Calculated properties

With r2SCAN meta-GGA, we obtain for Mo2Fe [I4/mcm, #140] an intraband plasma frequency of 3.06 eV, a root-mean-square Fermi velocity of 2.13 ×10⁵ m/s, a ρλ of 12.3 ×10⁻¹⁶ Ω m², a plasma frequency along the direction where it is lowest of 2.95 eV, a maximum plasma frequency of 3.11 eV and a ρ_0λ along the best axis of 12.2 ×10⁻¹⁶ Ω m².

With r2SCAN meta-GGA, we obtain for Sc4AgAuGa2 [R-3m] a modulus of rigidity of 42.8 GPa, a tensile modulus of 111 GPa, a ν of 0.30, a theoretical density of 6.70 g/cm³, a B of 93.8 GPa and a universal anisotropic index of 0.69.

Calculations on La3Ru2 [R-3c, #167] with r2SCAN meta-GGA yield an ε″ (interband, 0.5 eV) of 39, an ε″ (interband, 0.75 eV) of 34, an ε″ (interband, 1 eV) of 29, an ε″ (interband, 1.25 eV) of 24, an ε″ (interband, 1.5 eV) of 26 and an ε″ (interband, 2 eV) of 23.

Calculations on RbZnAlAs2 [Cmme] with r²SCAN+rVV10 yield a conduction-band density-of-states effective mass of 0.61 mₑ, an effective density of states in the conduction band at 300 K of 1.2e+19 cm^-3, a gap to the next-higher conduction band of 0.04 eV, an effective hole mass of 0.93 mₑ, an effective hole mass for density of states calculations of 2.1 mₑ and an effective density of states in the valence band at 300 K of 7.6e+19 cm^-3.

Calculations on Ba3Ga2Sn4 [C2/m] with r2SCAN meta-GGA yield a ΔH_f of -0.65 eV per atom.

Calculations on KVNiAs2 [I-4m2] with r2SCAN meta-GGA yield a ΔH_f of -0.58 eV per atom.

Calculations on FeRh4Zn2Sn [P4/mmm] with r2SCAN meta-GGA yield a Sn 5s PDOS per atom integrated over occupied states of 1.3, an occupied Sn 5s band centre relative to E_F of -8.83 eV, a Sn 5p PDOS per atom integrated over occupied states of 2.8 and an occupied Sn 5p band centre relative to E_F of -4.60 eV.

Calculations on Ti4AgC3 [P63/mmc, #194] with r2SCAN meta-GGA yield a DOS at the Fermi level of 0.44 per eV per atom.

Calculations on K4CdZnGe2 [C2/m] with r2SCAN meta-GGA yield a K 3p PDOS per atom integrated over occupied states of 6.0, a mean energy of the filled potassium 3p states measured from the valence band edge of -15.37 eV, a Cd 4d PDOS per atom integrated over occupied states of 10, a mean energy of the filled cadmium 4d states measured from the valence band edge of -9.03 eV, a Zn 3d PDOS per atom integrated over occupied states of 10 and a mean energy of the filled zinc 3d states measured from the valence band edge of -7.12 eV.

Calculations on MnFe5(PO4)6 [P1, #1] with r²SCAN+U yield a compression modulus of 151 GPa.

Calculations on Cs3Dy2YTe6 [C2/m, #12] with r²SCAN+rVV10 yield a conduction-band density-of-states effective mass of 1.2 mₑ, an effective density of states in the conduction band at 300 K of 3.3e+19 cm^-3, a gap to the next-higher conduction band of 0.29 eV, an effective hole mass of 0.53 mₑ, an effective hole mass for density of states calculations of 1.1 mₑ and an effective density of states in the valence band at 300 K of 2.9e+19 cm^-3.

Measurements on TiIr (phase not stated) find a band gap of 0 eV (a metal, no gap). With r2SCAN meta-GGA, we obtain for TiIr [Cmmm, #65] a computed E_g of 0.00 eV.

With r2SCAN meta-GGA, we obtain for Sr3Cu2Ga7 [R-3m] a reflectance at a wavelength of 450 nm of 59 %, a reflectance at a wavelength of 550 nm of 65 %, a reflectance at a wavelength of 633 nm of 66 % and a reflectance at a wavelength of 650 nm of 67 %.

With r2SCAN meta-GGA, we obtain for Ag2Ru2O7 [C2/m, #12] an average Bader volume of Ag of 18.2 Å3, an average Bader volume of Ru of 11.8 Å3 and an average Bader volume of O of 15.4 Å3.

With r2SCAN meta-GGA, we obtain for RhAl5 [Pmma, #51] an ε″ (interband, 0.5 eV) of 37, an ε″ (interband, 0.75 eV) of 48, an ε″ (interband, 1 eV) of 59, an ε″ (interband, 1.25 eV) of 50, an ε″ (interband, 1.5 eV) of 36 and an ε″ (interband, 2 eV) of 36.

Calculations on MgNiRh2B [P4/mmm, #123] with r2SCAN meta-GGA yield a reflectance at a wavelength of 450 nm of 61 %, a reflectance at a wavelength of 550 nm of 59 %, a reflectance at a wavelength of 633 nm of 60 % and a reflectance at a wavelength of 650 nm of 60 %.